r2SCAN predicts that Ba3Pd4Cu4 [I-43m] has a localized surface plasmon resonance quality factor −ε1/ε2 at 633 nm of 0.17, a percentage of solar radiation absorbed by an opaque slab of 45 %, a luminous transmittance T_lum for a 10 nm thin film of 29 % and a mean imaginary part of the interband dielectric function from 800 to 2500 nm of 28.

r2SCAN+U gives BaCaVF6 [P-31c] a cell volume per atom of 17.4 Å^3/atom.

r2SCAN+rVV10 predicts that YCdInCl6 [P-31c] has a cell volume per atom of 30.0 Å^3/atom.

HSE06 predicts that TiNbO4 [Cm] has a theoretical min. direct gap of 0.85 eV.

r2SCAN gives Sc2CuGa2 [C2/m] an average net Bader charge per Sc atom of 1.53 e, an average net Bader charge per Cu atom of -0.85 e and an average net Bader charge per Ga atom of -1.11 e.

r2SCAN gives Li5NpSe5 [C2/m] an electron band mass of 1.80 m_e.

r2SCAN+rVV10 predicts that Cs2Rb2OI2 [I4/mmm] has an electron band mass of 0.37 m_e.

r2SCAN predicts that Hf4BiSbP2 [P-6m2] has a reflectance at a wavelength of 450 nm of 43 %, a reflectance at a wavelength of 550 nm of 42 %, a reflectance at a wavelength of 633 nm of 46 % and a reflectance at a wavelength of 650 nm of 47 %.

r2SCAN gives Nb5MoSb2 [P-4m2] a resistivity–mean free path product along the worst axis of 22.8 ×10⁻¹⁶ Ω m².

r2SCAN+rVV10 gives K3InCl6 [P21/c] a modulus of rigidity of 9.9 GPa, an E-modulus of 25.7 GPa, a ν of 0.30, a mass per unit volume of 2.68 g/cm3, a bulk modulus of elasticity of 21.5 GPa and an A^U of 0.18.

r2SCAN predicts that TiTa5Sn2 [P-4m2] has an absolute local spin moment on Ti including SOC of 0.41 μ_B.

r2SCAN+U predicts that Ca4Fe9O17 [P1] has an iron 3d occupation number per atom of 5.7, a DOS-weighted average of E − E_VBM over occupied Fe 3d states of -6.77 eV, an oxygen 2p occupation number per atom of 5.2 and a DOS-weighted average of E − E_VBM over occupied O 2p states of -4.25 eV.

HSE06 predicts that BaNd2ZnO5 [I4/mcm] (remark: 4f levels left out) has a theoretical min. direct gap of 4.73 eV.

r2SCAN predicts that Mg2Pd5Sn [Pbam] has an E_form of -0.67 eV atom⁻¹.

r2SCAN predicts that Pd8Ge2Te [C2/m] has a resistivity–mean free path product along the worst axis of 21.1 ×10⁻¹⁶ Ω m².

r2SCAN+rVV10 predicts that Ba2SnTe2S2 [P21/m] has a pressure coefficient of the band gap dE_g/dP of -125 meV/GPa, a theoretical change in band gap per unit volumetric strain of 3.80 eV and a bulk modulus of elasticity of 30.5 GPa.